DFT results

We ran r2SCAN on dissolved Ge in Ta2C (P-3m1) (rich limits set by the pure elements or spontaneous vacancies, ignoring other compounds) (remark: this method missed its lab check) and found that its equilibrium activation energy of diffusion by Ta vacancies, from its most stable site (Ta-rich) is 8.90 eV and its equilibrium activation energy of diffusion by Ta vacancies, from its most stable site (C-rich) is 7.21 eV.